Simulation summary

Ti5WPt4 (P4/mmm, tetragonal)
functional: r2SCAN meta-GGA
density of states within about 0.2 eV of the Fermi level: 1.003 states/eV per atom